Q: What does ωB97M-V/SMD//B3LYP-D4 with 12 explicit outer waters plus a DLPNO-CCSD(T) correction found without them give for the dissociation of C$_2$H$_4$O$_3$ into H⁺ and C$_2$H$_3$O$_3$⁻ in aqueous solution (ligand, in any protonation state: glycolate) (remark: the method's mean absolute error on like measurements is 1.0 log units)?
A: The acid dissociation constant (pKa) at 25 °C is 3.9.

Task: estimate the r2SCAN-D4/SMD//B3LYP-D4 with 12 explicit outer waters result for the aqueous equilibrium [SiF3(OH)(H2O)2] ⇌ [SiF3(OH)2]⁻ + H2O + H⁺ (remark: the same calculation in ωB97M-V/SMD missed its lab check; the method's mean absolute error on like measurements is 2.6 log units).
Answer: acid dissociation constant (pKa) at 25 °C 0.0

Task: estimate the ωB97M-V/C-PCM//B3LYP-D4 with no outer waters and a literature proton hydration energy result for the loss of H⁺ from [Cd(NH$_2$OH)(H$_2$O)$_5$]²⁺ to form [Cd(NH$_2$OH)(OH)(H$_2$O)$_4$]⁺ in aqueous solution (ligand, in any protonation state: hydroxylamine) (remark: the same calculation in ωB97M-V/SMD missed its lab check).
Answer: acid dissociation constant (pKa) at 25 °C 4.4

Task: estimate the DLPNO-CCSD(T)/CBS//B3LYP-D4 plus ωB97M-V/SMD solvation with no outer waters and a literature proton hydration energy result for the aqueous equilibrium [MoO2Cl2(H2O)2] ⇌ [MoO2Cl2(OH)(H2O)]⁻ + H⁺ (remark: the same calculation in ωB97M-V/SMD missed its lab check; the method's mean absolute error on like measurements is 4.4 log units).
Answer: acid dissociation constant (pKa) at 25 °C 2.5